Computed values

| crystal | space group | case | method | remark | vacuum work function [eV] |
|---|---|---|---|---|---|
| orthorhombic VPd11 | Cmmm | (0 1 0) face, slab thickness = 17.4 Å | HSEsol | - | 5.08 |
| hexagonal RuCo3 | P-6m2 | (11-20) face, slab thickness = 7.7 Å | optPBE-vdW | - | 4.65 |
| tetragonal Ti3Fe4Ga | P4/mmm | (1 1 0) face, slab thickness = 8.2 Å | r2SCAN meta-GGA | doubtful | 4.51 |
| ScAgGe | P-6m2 | (11-20) surface, 6.5 Å film | optPBE-vdW | - | 4.36 |